At the r2SCAN+rVV10 shifted to the HSE06 gap level, Cs₂RbTaTe₄ in I-42m shows an ordinary index n_o at 589 nm (E ⊥ c) of 2.74 and a refractive index n_c at 589 nm of 2.61. According to r2SCAN, CrAs in P6₃/mmc has a plasma energy ħω_p of 3.02 eV, a Fermi velocity v_F (rms) of 4.33 ×10⁵ m/s, a ρ_0λ product of 31.1 ×10⁻¹⁶ Ω m², an ω_p,min of 2.74 eV, an ω_p,max of 3.52 eV and a ρλ product along the best axis of 22.4 ×10⁻¹⁶ Ω m².